Computed values

crystal  space group  theory  ⟨d⟩ from the Na site to its 20 NNs [angstrom]
ordered NaLiCdSe1.5S0.5  C2, No. 5  r2SCAN  3.813